HSE06 predicts that RbBa2YTe4 in Cmmm has a calculated smallest direct gap of 2.15 eV and a calculated fundamental gap including spin–orbit effects of 1.88 eV.